DFT results

- gas-phase reaction SiH3(NHMe) → SiH4 + HN=CH2: transition-state theory on r2SCAN-D4//PBE0-D3(BJ) (remark: not checked against measurements) log10 of the high-pressure rate constant in s⁻¹ (200 °C) -22.9, log10 of the high-pressure rate constant in s⁻¹ (300 °C) -16.6, log10 of the high-pressure rate constant in s⁻¹ (400 °C) -12.3
- gas-phase reaction SeH(OMe) → SeH2 + HCHO: transition-state theory on ωB97M-V (remark: not checked against measurements) log10 of the high-pressure rate constant in s⁻¹ (200 °C) -17.3, log10 of the high-pressure rate constant in s⁻¹ (300 °C) -12.1, log10 of the high-pressure rate constant in s⁻¹ (400 °C) -8.4